| Crystal | Symmetry | Functional | Resistivity ρ at 300 K [μΩ·cm] |
|---|---|---|---|
| TiTaNiAu | P4mm | GGA-PBEsol | 14 |